First-principles data

Q: What does r2SCAN+rVV10 give for GeIn2Te4 (R-3m)?
A: The lattice constant a is 4.245 Å, the lattice constant c is 40.58 Å, the density is 6.392 g/cm³, the mean distance to the nearest neighbour is 2.906 Å and the mean spacing of the layers is 13.53 Å.

Task: estimate the PBE result for silicon(IV) oxide (SiO2) (C2).
Answer: lattice constant a 7.659 Å, lattice constant b 12.05 Å and lattice constant c 4.957 Å

Q: What does r2SCAN give for Se substituting for N (site 4 of 6) in HfZr4TiN6 (Cm) (8.33% Se)?
A: The lattice constant a is 12.44 Å, the lattice constant b is 3.204 Å, the lattice constant c is 7.820 Å, the mean distance from the doped site to its 6 nearest neighbours is 2.507 Å and the change in volume per atom is 6.083 %.

Q: What does PBE+D3(BJ) give for W2S3Se (P3m1) (under +1% of biaxial strain in the (0001) plane)?
A: The lattice constant a is 3.216 Å and the lattice constant c is 12.26 Å.

Task: estimate the PBEsol result for orthorhombic perovskite strontium hafnium oxide (Pnma).
Answer: lattice constant a 5.760 Å, lattice constant b 8.103 Å, lattice constant c 5.725 Å, density 7.809 g/cm³, mean distance to the nearest neighbour 2.156 Å and shortest distance between two atoms 2.069 Å
As measured, it has a = 4.069 Å (perovskite, on the paper's own axes) and a density of 7.6 g/cm³ (orthorhombic perovskite).

Q: What does PBE give for Ni incorporated on the Co sublattice (next to 9 Co and 3 Ru) in Co3Rh2Ru (P3m1) (8.33% Ni doping)?
A: The lattice constant a is 2.648 Å, the lattice constant c is 12.48 Å, the mean distance from the doped site to its 12 nearest neighbours is 2.586 Å and the change in volume per atom is 0.103 %.

Task: estimate the r2SCAN result for PaSO (F-43m).
Answer: lattice constant a 6.028 Å, density 8.465 g/cm³, mean distance to the nearest neighbour 2.610 Å and shortest distance between two atoms 2.610 Å
In the lab, PaSO (P4/nmm) shows a density of 9.44 g/cm³ (X-ray).

Q: What does PBEsol give for Ge incorporated on the C sublattice in MoTaCN (R3m) (1-in-7 replacement)?
A: The lattice constant a is 3.156 Å, the lattice constant c is 15.46 Å, the mean distance from the doped site to its 6 nearest neighbours is 2.505 Å and the change in volume per atom is 4.369 %.

Q: What does PBEsol give for a (010) surface slab of ruthenium ditelluride (RuTe2) (film thickness ~13 Å)?
A: The lattice constant a is 4.016 Å, the lattice constant b is 5.266 Å, the mean distance to the nearest neighbour is 2.575 Å and the height between the outermost atoms is 11.34 Å.

Q: What does PBEsol give for In incorporated on the Si sublattice (site 2 of 2) in NiPtSi2 (Pmn21) (12.5% In doping)?
A: The lattice constant a is 3.519 Å, the lattice constant b is 5.408 Å, the lattice constant c is 5.867 Å, the mean distance from the doped site to its 8 nearest neighbours is 2.679 Å and the change in volume per atom is 3.794 %.

Task: estimate the PBE result for Hf2SrBaO6 (P4/mmm).
Answer: lattice constant a 4.179 Å, lattice constant c 8.358 Å, density 7.711 g/cm³, mean distance to the nearest neighbour 2.253 Å and mean distance from Ba to its 12 nearest neighbours 2.981 Å

Task: estimate the PBEsol result for Na6S5O (P3).
Answer: lattice constant a 7.479 Å and lattice constant c 5.311 Å